LAK on r²SCAN geometries predicts that a Zn atom (bonded to 4 O; 3.64 Å from the defect) at an O vacancy (charge 0; the missing O was bonded to 1 Ga and 2 Zn; nearest metals Zn at 1.3 Å, Ga at 1.6 Å, Zn at 2.2 Å, Zn at 3.4 Å and Ga at 3.4 Å) in amorphous Ga-Zn oxide (Ga:Zn = 1:2) (remark: such values missed their lab check; a learned potential made the glass; the sign means little, as η is near 1) has a ⁶⁷Zn NMR quadrupolar coupling parameter C_Q of 18.2 MHz.
LAK on r²SCAN geometries predicts that a Zn atom (bonded to 4 O; to 5 O without the defect; 3.47 Å from the defect) at an O vacancy holding two H (charge 0; as two H on metals; the missing O was bonded to 4 Zn; nearest metals Zn at 1.9 Å, Zn at 1.9 Å, Zn at 2.3 Å, Zn at 2.4 Å and Zn at 3.1 Å) in amorphous In-Zn oxide (In:Zn = 1:5) (remark: such values missed their lab check; a learned potential made the glass) has a ⁶⁷Zn NMR quadrupolar coupling parameter C_Q of 33.9 MHz.
r²SCAN with semicore states gives a Zn atom (bonded to 4 O at 1.92 to 1.99 Å) in a-GaZnO (Ga:Zn = 1:5) (defect-free, quenched sample 5) (remark: such values missed their lab check; a learned potential made the glass) a ⁶⁷Zn NMR quadrupolar coupling parameter C_Q of 11.0 MHz.
HSE06 on r²SCAN geometries gives a Zn atom (neighbours O at 1.93, 1.94 and 1.96 Å; H at 1.68 Å; nearest metal Zn at 2.70 Å; 1.68 Å from the defect) at interstitial H (charge -1; as H on metal; nearest metals Zn at 1.7 Å, In at 1.9 Å, Zn at 2.2 Å, In at 2.5 Å and Zn at 2.9 Å) in a-InZnO (In:Zn = 1:3) (remark: such values missed their lab check; a learned potential made the glass; usually not the lowest form at this charge; the sign means little, as η is near 1) a ⁶⁷Zn NMR quadrupolar coupling parameter C_Q of 19.0 MHz and a quadrupolar asymmetry parameter ηQ of 0.96.